We ran DFT-r2SCAN on chromium trisulfide (CrS3) [Pnnm] and found that its largest atomic magnetic moment is 2.70 μ_B, its magnetic polarization J is 0.00 T and its energy gain of the FM state over the most stable alternative spin configuration is -14.5 meV per magnetic atom.

When La2 Ni2 O5 [C2/c] is calculated with r2SCAN+U, the largest atomic magnetic moment is 1.62 μ_B, the magnetic polarization J is 0.00 T and the energy gain of the FM state over the most stable alternative spin configuration is -25 meV per magnetic atom.

We ran DFT-PBE on Ga1 H1 Mn3 [P4mm] and found that its largest atomic magnetic moment is 2.10 μ_B, its magnetic polarization J is 0.00 T, its Fermi-level spin polarization magnitude is 0.0 % and its energy gain of the FM state over the most stable alternative spin configuration is -41 meV per magnetic atom.

We ran DFT-PBE on Y3Co4 [Amm2] and found that its largest atomic magnetic moment is 1.56 μ_B, its magnetic polarization J is 0.30 T, its Fermi-level spin polarization magnitude is 28 % and its energy gain of the FM state over the most stable alternative spin configuration is 1 meV per magnetic atom.

We ran DFT-r2SCAN on lanthanum manganite (LaMnO3) [Im-3] and found that its largest atomic magnetic moment is 3.37 μ_B, its magnetic polarization J is 0.78 T, its Fermi-level spin polarization magnitude is 100 % and its energy gain of the FM state over the most stable alternative spin configuration is 73 meV per magnetic atom. Measurements on LaMnO3 (perovskite, Pnma) find an ordered moment of 3.9 μB (for Mn).

When Ag1 Mn1 Na1 Te2 [P3m1] is calculated with DFT-r2SCAN, the largest atomic magnetic moment is 4.37 μ_B, the magnetic polarization J is 0.00 T and the energy gain of the FM state over the most stable alternative spin configuration is -46 meV per magnetic atom.

We ran DFT-r2SCAN on manganese(II) perrhenate (MnRe2O8) [P-3m1] and found that its largest atomic magnetic moment is 4.11 μ_B, its magnetic polarization J is 0.00 T and its energy gain of the FM state over the most stable alternative spin configuration is -7 meV per magnetic atom.

We ran DFT-HSE06 on t-lithium iron(III) oxide [Pna2_1] and found that its largest atomic magnetic moment is 3.75 μ_B, its magnetic polarization J is 0.00 T and its energy gain of the FM state over the most stable alternative spin configuration is -253 meV per magnetic atom. As measured, LiFeO2 (tetragonal, I41/amd) has an ordered moment of 4.5 μB (for Fe, 77 K).